r2SCAN meta-GGA run on La2Zn2In3 [P2_1/m, #11], Al-for-Zn substitution, 1 out of 8 (remark: doubtful: the average over energy may be far from the value at the Fermi level itself, and can even change the other way) finished: density of states within about 0.4 eV of the Fermi energy = 0.379 states/eV per atom
r2SCAN meta-GGA run on La4Ir3Cu [Pmm2, #25], neutral Ir monovacancy (site 1 of 3), 32 atoms/cell finished: density of states within about 0.4 eV of the Fermi energy = 0.610 states/eV per atom
BLYP run on Y4TeSe2 [R-3m, #166] finished: density of states within about 0.4 eV of the Fermi energy = 0.672 states/eV per atom
r²SCAN+D3(BJ)-ATM+SOC run on Nb3Mo3CN5 [P3m1, #156], Si-for-C substitution, 1 out of 4 finished: density of states within about 0.4 eV of the Fermi energy = 0.433 states/eV per atom
DFT-LDA run on Ti3C2As [P6_3/mmc, #194], F-for-C substitution, 1 out of 16 finished: density of states within about 0.4 eV of the Fermi energy = 0.437 states/eV per atom
r2SCAN meta-GGA run on WC-type niobium mononitride, Ni-for-Nb substitution, 1 out of 18 finished: density of states within about 0.4 eV of the Fermi energy = 0.163 states/eV per atom
r2SCAN meta-GGA run on NiAs-type SnCu [P6_3/mmc, #194], Pd-for-Sn substitution, 6.25% Pd-doped finished: density of states within about 0.4 eV of the Fermi energy = 0.335 states/eV per atom
HSE06+D3(BJ) run on NbSn2TeS3Se2 [Cm, #8] finished: density of states within about 0.4 eV of the Fermi energy = 0.179 states/eV per atom
r²SCAN+SOC run on LaPt4CuGa2 [R-3m, #166] finished: density of states within about 0.4 eV of the Fermi energy = 0.402 states/eV per atom
optB88-vdW run on AgZn7Ga4 [P-3m1], Mg substituting for Ag, 1 in 4 finished: density of states within about 0.4 eV of the Fermi energy = 0.271 states/eV per atom
DFT (PBEsol) run on La5Pd5Zn2 [C2/m, #12], neutral Pd on the Zn site, 36 atoms/cell finished: density of states within about 0.4 eV of the Fermi energy = 0.652 states/eV per atom
DFT (PBEsol) run on Ti2RhNiSb2 [R3m, #160], Ga-for-Sb substitution (next to 3 Ni, 1 Rh and 6 Ti), 1 out of 8 finished: density of states within about 0.4 eV of the Fermi energy = 0.746 states/eV per atom
MGGAC run on ScCo2NiC [P4/mmm], neutral C-on-Ni antisite, 30-atom cell finished: density of states within about 0.4 eV of the Fermi energy = 0.595 states/eV per atom
HSE06 hybrid DFT run on Ti5NbC3N3 [P3m1, #156], P-for-N substitution (site 3 of 3), 1 out of 12 finished: density of states within about 0.4 eV of the Fermi energy = 0.276 states/eV per atom
r²SCAN+D3(BJ) run on ordered NbMo0.5W0.5S3Se [P1, #1] finished: density of states within about 0.4 eV of the Fermi energy = 0.415 states/eV per atom, ΔH_mix relative to NbMoS3Se (Cm) and NbWS3Se (Cm) = -1.429 meV atom⁻¹
DFT (PBEsol) run on Ru3NiAl4 [Pmmm], Pd substituting for Ni, 1 in 4 finished: density of states within about 0.4 eV of the Fermi energy = 0.545 states/eV per atom
HSE06 hybrid DFT run on CaAgAl6 [P4/mmm, #123] finished: density of states within about 0.4 eV of the Fermi energy = 0.209 states/eV per atom
r²SCAN+D3(BJ)-ATM+SOC run on CaPtSn [P31m, #157], neutral C at an interstitial site, 27 atoms/cell finished: density of states within about 0.4 eV of the Fermi energy = 0.423 states/eV per atom
r2SCAN meta-GGA run on Nb10Ge7 [P-31m, #162], neutral Nb monovacancy (site 3 of 3), 34 atoms/cell finished: density of states within about 0.4 eV of the Fermi energy = 0.489 states/eV per atom
r2SCAN meta-GGA run on Sc2AgGa [P4/mmm] finished: density of states within about 0.4 eV of the Fermi energy = 0.670 states/eV per atom
DFT (PBEsol) run on Mg4La5Al [P4/mmm, #123], neutral Mg on the Al site, 40 atoms/cell finished: density of states within about 0.4 eV of the Fermi energy = 0.958 states/eV per atom
DFT-LDA run on Hf5Pd [P2/m, #10] finished: density of states within about 0.4 eV of the Fermi energy = 1.213 states/eV per atom
r²SCAN+SOC run on IrPt5Pd4Si5 [C2, #5], closely spaced impurity pair finished: density of states within about 0.4 eV of the Fermi energy = 0.312 states/eV per atom
r2SCAN meta-GGA run on hexagonal niobium diboride, S-for-B substitution, 1 out of 16 finished: density of states within about 0.4 eV of the Fermi energy = 0.396 states/eV per atom